DFT results

crystal; symmetry; case; method; remark; surface energy per unit area [J/m²]
rock-salt ZrAs; -; (110) facet, terminated by half a plane of ZrAs, with ZrAs beneath; r2SCAN; -; 1.08
orthorhombic GeO2; No. 33; (010) facet, O-terminated, with Ge, O and O beneath; r2SCAN; -; 1.60
tetragonal Cu2MgSnTe4; No. 121; (001) facet, terminated by half a plane of Cu, with 2 Te beneath; r2SCAN+rVV10; -; 0.41
tetragonal Pd5SnAs; No. 123; (112) facet, terminated by 2 Pd, with PdSnAs beneath; r2SCAN; -; 1.09
Rb3NpO4(OH)2·H2O; P21/c; (010) surface, ending in OH over RbH; r2SCAN; -; 0.22
trigonal CoAs2O6; No. 162; (10-11) facet, terminated by half a plane of Co, with O beneath; r2SCAN+U; -; 1.13
monoclinic Ba2B2O5; No. 14; (001) facet, terminated by half a plane of O, with BO, B, BaO2, Ba, O, O, Ba, BaO2, B, BO, 2 O and BO beneath; r2SCAN; -; 0.46
tetragonal HfGeS; No. 129; (001) facet, S-terminated, with Hf beneath; r2SCAN; -; 0.51
monoclinic SiSeS; No. 12; (001) facet, Se-terminated, with S beneath; r2SCAN+rVV10; -; 0.12
Sr2Cu2ZrSe5; C2/m; (20-1) surface, ending in half a plane of ZrSe2 over Cu; r2SCAN; -; 0.55
clinopyroxene CaMgGe2O6; -; (001) facet, terminated by 2 O, with O beneath; r2SCAN; -; 1.24
trigonal CoBr2; No. 164; (10-11) facet, Br-terminated, with Co beneath; r2SCAN+U+rVV10; -; 0.35
orthorhombic Ba2YInTe5; No. 36; (010) facet, Te-terminated, with Te beneath; r2SCAN+rVV10; -; 0.43
LiScSi2O6 clinopyroxene; No. 15; (110) facet, O-terminated, with Sc beneath; r2SCAN; -; 0.95
orthorhombic Yb2Ge; No. 62; (001) facet, Yb-terminated, with Ge beneath; r2SCAN; -; 1.17
monoclinic Bi2MgO4; No. 12; (31-2) facet, Bi-terminated, with O beneath; r2SCAN; -; 0.47
B1 SrO; -; (210) facet, SrO-terminated, with SrO beneath; r2SCAN; -; 0.99
AuAl; P21/m; (100) surface, ending in Al over Au; r2SCAN; -; 1.24
SrP2O6; P21/c; (010) surface, ending in O over PO, O, O and P; r2SCAN; -; 0.65
monoclinic La5Rh2; No. 15; (100) facet, La-terminated, with Rh beneath; r2SCAN; -; 0.79
C15 ScAl2; No. 227; (100) facet, terminated by half a plane of Sc, with 2 Al beneath; r2SCAN; -; 1.54
orthorhombic NbRh2; No. 65; (131) facet, Nb-terminated, with 4 Rh beneath; r2SCAN; -; 2.34
Ag4MnSb2S6; P21/c; (001) surface, ending in S over Sb; r2SCAN; -; 0.51
tetragonal TbCu4Al8; No. 139; (110) facet, terminated by half a plane of TbCu2, with 2 Al beneath; r2SCAN; -; 1.50
hP12-WB2; -; (10-10) facet, terminated by half a plane of B, with W2B3 beneath; r2SCAN; -; 2.85
orthorhombic BaLaAgS3; No. 63; (130) facet, Ag-terminated, with BaS beneath; r2SCAN+rVV10; -; 0.63
CaPtIn; Pnma; (210) surface, ending in Pt over Ca; r2SCAN; -; 0.85
L12 YPt3; No. 221; (100) facet, terminated by half a plane of Pt, with YPt beneath; r2SCAN; -; 2.02
rhombohedral Pt3B2; No. 167; (01-12) facet, Pt-terminated, with B beneath; r2SCAN; -; 1.41
tetragonal Sc3Ir4Zn; No. 123; (100) facet, terminated by half a plane of Ir, with Sc3Zn beneath; r2SCAN; -; 2.38
rock-salt YSe; No. 225; (111) facet, terminated by half a plane of Se, with Y beneath; r2SCAN; -; 0.95
tetragonal BaMn2As2; No. 139; (001) facet, terminated by half a plane of Ba, with As beneath; r2SCAN; The ionisation energy lies outside the usual range, so it may be wrong; 0.63